DFT results

amorphous Al<sub>2</sub>O<sub>3</sub> with 7.2 OH groups/nm², Al atom (bonded to 3 C, and to O of the surface) of intact adsorbed AlMe3, θ = 0.90 nm⁻²
functional: PBEsol ΔSCF on r²SCAN+rVV10 geometries
remark: its lab check passed, but had no case like this; one small patch, and a learned potential made the glass; the surface is metastable, as it has a lower form; its calibration, in a metal, may not carry over; at best metastable, as a reacted form is lower; a bond of the surface opens
Al 2p3/2 core-level binding energy (CLBE, from the surface's pre-adsorption vacuum level, aligned to one measured peak): 76.91 eV

pristine RuAl (110) facet, surface Al atom (bonded to 6 Ru and 3 Al, and to Cl of the adsorbate; level with the adsorbate-free surface's top heavy atom; one of 2 alike) beside reacted WCl5 (split into Cl3W (on Al and Ru) and 2 × Cl (on Al and Ru)), θ = 1.00 nm⁻²
functional: RPBE ΔSCF on r²SCAN+rVV10 geometries
remark: its lab check passed, but had no case like this; its calibration, in a metal, may not carry over; other products may be lower
Al 2p3/2 XPS peak position on a Fermi-referenced binding-energy scale calibrated with one measured line: 72.32 eV

pristine NiAl (110) facet, surface Al atom (bonded to 6 Ni and 2 Al, and to N of the adsorbate; 0.3 Å above the adsorbate-free surface's top heavy atom; one of 2 alike) beside intact adsorbed Al(NMe2)3, θ = 1.08 nm⁻²
functional: RPBE ΔSCF on r²SCAN+rVV10 geometries
remark: its lab check passed, but had no case like this; its calibration, in a metal, may not carry over
Al 2p3/2 XPS peak position on a Fermi-referenced binding-energy scale calibrated with one measured line: 72.75 eV

pristine AlN (10-10) facet, surface Al atom (bonded to 4 N, and to Al of the adsorbate; 1.0 Å below the adsorbate-free surface's top heavy atom) beside reacted AlMe2Cl (split into CH3AlCl (on Al and N) and CH3 (on Al)), θ = 1.08 nm⁻²
functional: r²SCAN ΔSCF on r²SCAN+rVV10 geometries
remark: its lab check passed, but had no case like this; its calibration, in a metal, may not carry over; other products may be lower
Al 2p3/2 core-level binding energy (CLBE, from the surface's pre-adsorption vacuum level, aligned to one measured peak): 77.70 eV